DFT results

1. CsCaI3 [R-3c], (10-10) surface, 5.0 Å film: GGA-PBEsol electron affinity (EA) 2.30 eV